DFT results

compound, symmetry, functional, result
monoclinic CsLaTiO4, No. 11, r²SCAN, valence-band separation Ev1 − Ev2 0.00 eV
B-type Dy2O3, -, r²SCAN, elastic modulus c11 208 GPa; elastic modulus c12 137 GPa; elastic modulus c13 93.0 GPa; elastic modulus c22 286 GPa; elastic modulus c23 102 GPa; elastic modulus c33 318 GPa
Ca3In2Ga9, Immm, r²SCAN, PDOS(EF) of calcium 3d orbitals per eV per atom of Ca 0.30; PDOS(EF) of indium 5s orbitals per eV per atom of In 0.090; PDOS(EF) of indium 5p orbitals per eV per atom of In 0.27; PDOS(EF) of gallium 4s orbitals per eV per atom of Ga 0.076; PDOS(EF) of gallium 4p orbitals per eV per atom of Ga 0.25
orthorhombic Ag2In, No. 63, r²SCAN, ε2 at 0.5 eV excluding the intraband (Drude) term 28; ε2 at 0.75 eV excluding the intraband (Drude) term 33; ε2 at 1 eV excluding the intraband (Drude) term 21; ε2 at 1.25 eV excluding the intraband (Drude) term 15; ε2 at 1.5 eV excluding the intraband (Drude) term 14; ε2 at 2 eV excluding the intraband (Drude) term 16